the (101) tetragonal barium aluminum telluride BaAl2Te4 surface (space group #125) (5.2 Å film) was studied in HISS, where its calculated electronic band gap equals 3.09 eV.

Within hybrid DFT (HSE06), the (110) tetragonal niobium ruthenium silicide NbRu5Si4 surface (space group #123) (6.2 Å film) is found to have a work function Φ of 4.73 eV.

tetragonal HfPd2Ag intermetallic (space group #123) was studied in r²SCAN+SOC, where its heat of formation equals -0.57 eV per atom.

A (11-20) slab of hexagonal BaPd2Ga intermetallic (space group #194) (8.8 Å film) was studied in DFT-LDA, where its electronic DOS in a window of about ±0.2 eV centered on the Fermi energy equals 0.516 states/eV per atom.

Within hybrid DFT (HSE06), monoclinic SnRh2YMgSi (space group #12) is found to have a calculated electronic band gap of 0.00 eV.

A P atom occupying a S lattice site (site 4 of 5) in triclinic Ga8Te3S5 (space group #1) (1 in 10) was studied in PBEsol+D3, where its calculated maximum bandgap in the neighbourhood of the Fermi energy equals 0.297 eV and its calculated energy of the lowest unoccupied state relative to the highest occupied state equals 0.000 eV.

Within DFT (PBEsol), neutral C in an interstitial position in cubic ZrCoZnIn intermetallic (space group #216) (32-atom cell, from the pure elements) is found to have a ΔEf of 1.83 eV.

Within DFT (PBEsol), a Cd atom occupying an Al lattice site in hexagonal tantalum aluminum carbide Ta4AlC3 (space group #194) (25% Cd) is found to have an electronic DOS in a window of about ±0.4 eV centered on the Fermi energy of 0.284 states/eV per atom.

Within PET-OMat-S+D3(BJ) (machine-learned potential), orthorhombic hafnium palladium germanide HfPdGe (space group #62) is found to have a heat of formation of -0.88 eV per atom.

Within DFT (r2SCAN), La2Ir2Pt2P3 (space group I-4m2) is found to have a heat of formation of -1.26 eV per atom.

Cd2Zn3SeSTe3 (space group Cm) was studied in hybrid DFT (HSE06), where its calculated electronic band gap equals 1.03 eV.

Within DFT (PBEsol), an As atom occupying an O lattice site (next to 4 Cu) in orthorhombic silver copper oxide Ag2Cu2O3 (space group #70) (1 in 12) is found to have a substitutional energy of 1.74 eV.